{"compound": "aluminum nitride", "system": "B_{Al}-N_{i} complex, charge 0, spin 1/2, about Cs symmetry, nucleus: N with 1 N at 1.36 Å and 3 Al at 1.88 to 1.94 Å, 1.36 Å from the atom with the most spin", "method": "PBEsol on HSE06 geometries", "isotropic ¹⁴N hyperfine coupling a [MHz]": 2.08, "axial ¹⁴N hyperfine coupling b (A∥ = a + 2b) [MHz]": 12.9, "quadrupole coupling eQVzz/h of ¹⁴N [MHz]": -3.40, "net spin on the atom (in its Voronoi cell) [electrons]": 0.242}